Crystal	Case	Method	Remark	Result
bare TiN(100)	F atom (in F5W; bonded to W, and to Ti of the surface; one of 4 alike) of the adsorbed product of the step WF6 → WF5* + F*, coverage 0.86 per nm²	r²SCAN ΔSCF on r²SCAN+rVV10 geometries	not checked against measurements; the program warned about the relaxation's electronic state; the product may have lower forms	F 1s binding energy shift relative to F bonded to W in gas-phase WF₆ (work function of the adsorbate-free surface added) -5.58 eV; F 1s BE shift, initial-state part (adsorbate-free surface WF added, reference: F bonded to W in gas-phase WF₆) -3.07 eV; electronic relaxation part of the work-function-corrected fluorine 1s XPS shift vs. F attached to W in WF₆ vapour (Φ of the adsorbate-free surface added) -2.51 eV
hydroxylated hexagonal La2O3(0001), with 10.0 OH per nm²	F atom (in ClF, which has no bond to the surface; bonded to Cl) of reacted ClF3 (split into ClF2 (on La) and F (on La)), coverage 0.83 per nm²	r²SCAN ΔSCF on r²SCAN+rVV10 geometries	not checked against measurements; one of several forms of this termination; the surface is metastable, as it has a lower form; other products may be lower; a little less sure, as it converged slowly	F 1s binding energy shift with respect to the mean F bonded to Cl in the free ClF₃ molecule (3 atoms) -4.54 eV; final-state (screening) contribution to the F 1s binding-energy shift relative to F bonded to Cl in gaseous ClF₃, averaged over 3 such atoms -1.68 eV
p(2×2)-O/Ir(111) (0.25 ML, fcc hollow)	F atom (bonded to Ir of the surface; one of 2 alike) of reacted SF4 (split into F2OS (with O from the slab, on Ir) and 2 × F (on Ir)), θ = 0.98 nm⁻²	r²SCAN ΔSCF on r²SCAN+rVV10 geometries	not checked against measurements; other products may be lower	ΔEB(F 1s) + Φ(adsorbate-free surface), relative to the average over 4 F bonded to S in gaseous SF₄ -6.39 eV; initial-state part of the F 1s shift (relative to F bonded to S in gaseous SF4, a mean over 4 such atoms, after adding the adsorbate-free surface's work function) -2.43 eV; final-state (screening) part of the F 1s shift (relative to F bonded to S in gaseous SF4, a mean over 4 such atoms, after adding the adsorbate-free surface's work function) -3.96 eV
bare β-Si₃N₄ (0001) surface	F atom (bonded to Si of the surface; F-surface Si 1.61 Å) of reacted CF4 (split into CF2 (on N) and 2 × F (on Si)), θ = 0.67 nm⁻²	HSE06 ΔSCF on r²SCAN+rVV10 geometries	not checked against measurements; the surface is metastable, as it has a lower form; other products may be lower	F 1s binding energy shift relative to F bonded to C in gas-phase CF₄ -3.91 eV